crystal & space group & method & real part of the dielectric function at 633 nm & ε$_2$ at 633 nm \\
\hline
Sc6AgAl5 & Cmmm & DFT-r2SCAN & -1.9 & 25 \\
HfZn$_2$Al$_3$ & Cmmm & DFT-r2SCAN & 6.6 & 35 \\
La$_2$Pt$_4$AsP$_3$ & P$\bar{4}$m2 & DFT-r2SCAN & 3.4 & 14 \\
CaAgGa & P$\bar{6}$m2 & DFT-r2SCAN & -9.9 & 10 \\
BaLa2Zn6 & P6/mmm & DFT-r2SCAN & -7.7 & 15 \\
LaRhPdGa$_2$ & I$\bar{4}$m2 & DFT-r2SCAN & -5.3 & 16 \\
CuZnP & P3m1 & DFT-r2SCAN & 16 & 13 \\
Pd$_2$RhTe$_2$ & Ibam & DFT-r2SCAN & -0.22 & 23 \\
Ta$_3$W$_2$Pd & P4/mmm & DFT-r2SCAN & -3.8 & 34 \\
La$_4$CuAl$_3$ & P4/mmm & DFT-r2SCAN & -4.1 & 27 \\
Ag$_8$As & I4/mmm & DFT-r2SCAN & -15 & 14 \\
NiAl$_2$Si & P$\bar{3}$m1 & DFT-r2SCAN & -3.8 & 17 \\
Ni5Zn2GaB2 & P4/mbm & DFT-r2SCAN & -5.5 & 14 \\
La5AgTe4 & Immm & r2SCAN+rVV10 & 0.70 & 4.0 \\
AgBi$_2$PtO$_6$ & R3 & DFT-r2SCAN & 6.9 & 4.0 \\
HfAu$_4$In & C2/m & DFT-r2SCAN & -0.68 & 31 \\